Calculated properties

- Ba2C7O (space group C2/m): DFT-r2SCAN mean surface energy of the equilibrium shape 0.74 J/m², share of the equilibrium shape on its main form of face 62 %, flatness of the equilibrium shape 3.9, elongation of the equilibrium shape 1.09, sphericity of the equilibrium shape 0.67, formation energy of a 5 nm particle -0.507 eV per atom
- PbTaSbO6 (space group P312): DFT-r2SCAN formation energy -2.11 eV per atom